crystal, symmetry, case, method, net moment [μB per atom]
Pd2Co3, R-3m, "+1.6% biaxial strain in the (001) plane, other dimensions held", DFT (PBEsol), 1.20